Calculated properties

Calculations on monoclinic CeCl2F6 in No. 12 with r²SCAN+rVV10 yield a density of 3.62 g/cm³, an energy above competing phases of 121 meV/atom and a cohesive energy of 3.71 eV/atom.

With r²SCAN+rVV10, we obtain for rhombohedral Ba2AsBr in No. 166 a density of 4.69 g/cm³, an energy above competing phases of -45 meV/atom and a cohesive energy of 4.14 eV/atom.

With r²SCAN+rVV10, we obtain for KNbSe$_2$ in P$\bar{6}$m2 a density of 5.34 g/cm³, an energy above competing phases of 12 meV/atom and a cohesive energy of 4.47 eV/atom.

With r2SCAN, we obtain for YAu2 in I4/mmm a density of 12.80 g/cm³, an energy above competing phases of -69 meV/atom and a states at Fermi level of 0.35 per eV per atom.

In experiments on Ta2O5 (phase not stated), the density is 8.2 g/cm³ (given as specific gravity) and the cohesive energy is 7.16 eV per atom (atomization enthalpy at 298 K, from measured heats, thermochemical cycle). With r2SCAN, we obtain for Ta$_2$O$_5$ in C2 a density of 9.34 g/cm³, an energy above competing phases of 413 meV/atom and a cohesive energy of 6.98 eV/atom.

Calculations on Nb$_2$BeBP in Pmm2 with r2SCAN yield a density of 6.30 g/cm³, an energy above competing phases of 150 meV/atom, a cohesive energy of 5.97 eV/atom and a states at Fermi level of 0.17 per eV per atom.

As measured, GaGeTe (R-3m) has a density of 5.46 g/cm³ (rhombohedral, calculated from lattice parameters, X-ray). Calculations on GaGeTe in R-3m with vdW-DF3-opt2 yield a density of 5.32 g/cm³ and an energy above competing phases of 3 meV/atom.

Calculations on Cs$_7$GaP$_8$O$_{24}$ in P1 with r²SCAN+rVV10 yield a density of 3.81 g/cm³, an energy above competing phases of 52 meV/atom and a cohesive energy of 5.04 eV/atom.

With r2SCAN, we obtain for KScH$_2$O in P4/mmm a density of 2.48 g/cm³.

With r²SCAN+rVV10, we obtain for BaSrBi in I4/mmm a density of 5.72 g/cm³, an energy above competing phases of -13 meV/atom, a cohesive energy of 3.26 eV/atom and a states at Fermi level of 0.21 per eV per atom.

In experiments on K2TiO3 (orthorhombic, Cmcm), the density is 3.1 g/cm³ (298 K). With r²SCAN+rVV10, we obtain for K$_2$TiO$_3$ in Pna2$_1$ a density of 2.72 g/cm³, an energy above competing phases of 41 meV/atom and a cohesive energy of 5.21 eV/atom.

Calculations on AcGa2 in P6/mmm with r²SCAN+rVV10 yield a density of 7.89 g/cm³, a cohesive energy of 4.07 eV/atom and a states at Fermi level of 0.447 per eV per atom.

Calculations on NaMg4AlP4 in C2/m with r2SCAN yield a density of 2.23 g/cm³, an energy above competing phases of 26 meV/atom and a cohesive energy of 3.27 eV/atom.

With r²SCAN+rVV10, we obtain for Cs2LiRhF6 in Fm-3m a density of 5.33 g/cm³, an energy above competing phases of 29 meV/atom and a cohesive energy of 4.10 eV/atom.

Calculations on kesterite Na$_2$ZnSnS$_4$ with r2SCAN yield a density of 3.03 g/cm³, an energy above competing phases of 28 meV/atom and a cohesive energy of 3.33 eV/atom.

When CoSi2 (Fm-3m) is measured, the density is 4.95 g/cm³ (cubic) and the cohesive energy is 341.1 kcal/mol, or 4.931 eV per atom (latent heat of sublimation). With r2SCAN, we obtain for fluorite-type CoSi$_2$ in Fm$\bar{3}$m a density of 5.09 g/cm³, a cohesive energy of 5.09 eV/atom and a states at Fermi level of 0.318 per eV per atom.

Calculations on CuTl$_2$ in Fm$\bar{3}$m (NM calculation) with r2SCAN yield a density of 11.15 g/cm³, a cohesive energy of 2.48 eV/atom and a states at Fermi level of 0.366 per eV per atom.

With r²SCAN+U, we obtain for Ni$_3$MnO$_4$ in Cmmm a density of 6.40 g/cm³ and an energy above competing phases of 15 meV/atom.

With r2SCAN, we obtain for ScFeB$_2$ in Pnma a density of 4.99 g/cm³, an energy above competing phases of 89 meV/atom, a cohesive energy of 5.86 eV/atom and a states at Fermi level of 0.18 per eV per atom.

With r2SCAN, we obtain for BaPd2Cd2 in I4/mmm a density of 7.94 g/cm³, an energy above competing phases of 25 meV/atom, a cohesive energy of 2.98 eV/atom and a states at Fermi level of 0.34 per eV per atom.

With r2SCAN, we obtain for Cd2B5O9At·H2O in P1 a density of 5.02 g/cm³.

With r2SCAN, we obtain for HgSnF$_6$ in R$\bar{3}$ a density of 5.91 g/cm³, an energy above competing phases of -32 meV/atom and a cohesive energy of 3.42 eV/atom.

In experiments on CsH (Fm-3m), the cohesive energy is 82 kcal/mol. In experiments on CsH (rock salt, Fm-3m), the density is 3.42 g/cm³ (direct determination). Calculations on B2 CsH with r2SCAN yield a density of 4.01 g/cm³, an energy above competing phases of 15 meV/atom and a cohesive energy of 1.75 eV/atom.

With r2SCAN, we obtain for ScTiN$_2$ in P4/nmm a density of 4.84 g/cm³, an energy above competing phases of 24 meV/atom, a cohesive energy of 6.61 eV/atom and a states at Fermi level of 0.25 per eV per atom.

Experimentally, LiBeP (anti-PbFCl type, P4/nmm) has a density of 1.98 g/cm³. With r²SCAN+rVV10, we obtain for LiBeP in F$\bar{4}$3m a density of 2.02 g/cm³, an energy above competing phases of 80 meV/atom and a cohesive energy of 3.61 eV/atom.

With r²SCAN+rVV10, we obtain for BiThTe in Cmcm a density of 9.51 g/cm³, an energy above competing phases of 23 meV/atom, a cohesive energy of 4.87 eV/atom and a states at Fermi level of 0.11 per eV per atom.

Experiment gives SiO2 (C2/c) a density of 2270 kg/m³ (α tridymite) and a cohesive energy of 6.3685 eV per atom (coesite, 0 K). Calculations on coesite (SiO$_2$) in C2/c with r2SCAN yield a density of 2.90 g/cm³, an energy above competing phases of 14 meV/atom and a cohesive energy of 6.46 eV/atom.

With r2SCAN, we obtain for ordered Ba$_{0.875}$Sr$_{0.125}$ in P4/mmm a density of 3.41 g/cm³ and a cohesive energy of 2.00 eV/atom.

With r2SCAN, we obtain for PaBC in Cmcm a density of 11.02 g/cm³, an energy above competing phases of -60 meV/atom, a cohesive energy of 7.44 eV/atom and a states at Fermi level of 0.38 per eV per atom.

Experiment gives TlFeS2 (raguinite) a density of 6.33 g/cm³ (from X-ray cell). Calculations on TlFeS$_2$ in I$\bar{4}$m2 with r²SCAN+rVV10 yield a density of 6.07 g/cm³, an energy above competing phases of 38 meV/atom and a cohesive energy of 3.88 eV/atom.

Calculations on ThCd$_3$ in P6$_3$/mmc with r2SCAN yield a density of 9.51 g/cm³, an energy above competing phases of 3 meV/atom, a cohesive energy of 2.47 eV/atom and a states at Fermi level of 0.46 per eV per atom.

Calculations on Li$_3$TaO$_4$ in C2/m with r²SCAN+rVV10 yield a density of 5.20 g/cm³ and a cohesive energy of 5.78 eV/atom.